{"formula": "Li2UBr6", "sg": "C2/m", "case": "(110) surface, 11.4 Å film", "xc": "PBEsol", "electron affinity [eV]": 4.9}
{"formula": "TaIr4Al5", "sg": "P4/mmm, no. 123", "case": "hafnium-on-tantalum substitution (Hf(Ta)), 1 of 4 replaced", "xc": "r2SCAN", "lattice constant a [Å]": 2.958, "lattice constant c [Å]": 16.14, "mean distance from the doped site to its 12 nearest neighbours [Å]": 2.913, "change in volume per atom [%]": 0.654}
{"formula": "BaAlGe", "sg": "P-6m2, no. 187", "case": "neutral barium-site vacancy (V(Ba)), 24-atom host supercell", "xc": "PBEsol", "density of states within about 0.4 eV of the Fermi level [states/eV per atom]": 0.479}
{"formula": "Ca3CrN3", "sg": "Cmcm, no. 63", "case": "neutral calcium-site vacancy (V(Ca)) (site 1 of 2), 28-atom host supercell", "xc": "TASK", "density of states within about 0.4 eV of the Fermi level [states/eV per atom]": 0.205, "spin polarisation near the Fermi level [%]": 59.68, "net spin moment of the cell [μB]": 2}
{"formula": "ZrBrCl", "case": "neutral Br-on-Cl antisite in a sheet, 36-atom cell", "xc": "LDA", "remark": "doubtful", "ionization potential [eV]": 4.2}
{"formula": "MnFe3PdNi5", "sg": "Pmm2, no. 25", "xc": "PBEsol", "Poisson's ratio (Hill average)": 0.238, "longitudinal speed of sound in a polycrystal [km/s]": 4.902, "transverse speed of sound in a polycrystal [km/s]": 2.876, "elastic Debye temperature [K]": 423.6}
{"formula": "(110) TaPdZn2 surface", "sg": "P4/mmm, no. 123", "case": "thickness t = 8.1 Å", "xc": "HSE12", "work function [eV]": 4.4}
{"formula": "(311) Ni3In surface", "sg": "Pm-3m, no. 221", "case": "thickness t = 6.7 Å", "xc": "HISS", "density of states within about 0.2 eV of the Fermi level [states/eV per atom]": 0.206, "spin polarisation near the Fermi level [%]": 5.21, "largest spin moment on one atom [μB]": 0.956}
{"formula": "Ir2Zn2Ga", "sg": "P4/mbm, no. 127", "case": "indium-on-zinc substitution (In(Zn)), 1 of 12 replaced", "xc": "r2SCAN", "density of states within about 0.4 eV of the Fermi level [states/eV per atom]": 0.283}
{"formula": "delta1-molybdenum mononitride", "case": "bromine-on-nitrogen substitution (Br(N)), 12.5% Br doping", "xc": "r2SCAN", "density of states within about 0.4 eV of the Fermi level [states/eV per atom]": 0.395}
{"formula": "WMoSSe3", "case": "sheet", "xc": "HISS", "calculated widest gap near the Fermi level [eV]": 2.208, "calculated gap between filled and empty levels [eV]": 2.208}
{"formula": "InGa2AlO6", "sg": "C2/c", "xc": "LDA (VWN)", "mean electron effective mass [electron masses]": 0.26}
{"formula": "Nb4AlGeC2", "sg": "P-6m2, no. 187", "xc": "PET-MAD-S 1.6 (machine-learned potential)", "formation energy [eV per atom]": -0.6}
{"formula": "Ir2CoPt", "sg": "P4mm", "xc": "PET-OMat-S (machine-learned potential)", "elastic constant C44 [GPa]": 159.3, "Poisson's ratio (Hill average)": 0.248, "longitudinal speed of sound in a polycrystal [km/s]": 4.690, "transverse speed of sound in a polycrystal [km/s]": 2.715, "elastic Debye temperature [K]": 372.9}
{"formula": "(110) Tl2Cu2SnSe4 surface", "sg": "Fmm2, no. 42", "case": "thickness t = 12.0 Å", "xc": "HSE06", "calculated band gap [eV]": 1.4}
{"formula": "La4YCu5", "sg": "P4/mmm, no. 123", "xc": "r²SCAN+SOC", "remark": "doubtful: it includes the strain energy of another functional's geometry", "formation energy [eV per atom]": -0.1}
{"formula": "Y3Pd2", "sg": "R-3, no. 148", "case": "neutral interstitial hydrogen atom (H(i)), 30-atom host supercell", "xc": "r²SCAN+D3(BJ)-ATM", "density of states within about 0.4 eV of the Fermi level [states/eV per atom]": 0.892}
{"formula": "Ba5As2", "sg": "P-1", "case": "neutral Ba vacancy (3-fold site), 28-atom cell, As-rich", "xc": "PBEsol", "formation energy [eV]": 0.0}
{"formula": "(010) TiAl2 surface", "sg": "Pmmn, no. 59", "case": "thickness t = 5.6 Å", "xc": "PBEsol", "work function [eV]": 4.0}
{"formula": "scheelite-type ScVO4", "sg": "I41/a", "case": "Pd substituting for V, 1 in 4", "xc": "r2SCAN", "net spin moment of the cell [μB]": 1, "largest spin moment on one atom [μB]": 0.281}
{"formula": "TaNb7N5", "sg": "Amm2, no. 38", "case": "neutral niobium-site vacancy (V(Nb)) (site 4 of 4), 26-atom supercell, referenced to the pure elements", "xc": "PET-OMat-S (machine-learned potential)", "formation energy [eV]": 2.1}
{"formula": "Zr4Fe3RuCo16", "sg": "P-43m, no. 215", "xc": "SOGGA11", "calculated band gap [eV]": 0.0}
{"formula": "(001) MgIn4Ga4 surface", "sg": "I4/mmm, no. 139", "case": "thickness t = 9.4 Å", "xc": "r2SCAN", "work function [eV]": 4.0}
{"formula": "(010) VHf3NbC5 surface", "sg": "Imm2, no. 44", "case": "thickness t = 6.7 Å", "xc": "rev-vdW-DF2", "density of states within about 0.2 eV of the Fermi level [states/eV per atom]": 0.270}